crystal; space group; theory; formation energy per atom [eV per atom]
ordered K0.5Na0.5NbO3; Amm2; DFT (r2SCAN); -2.80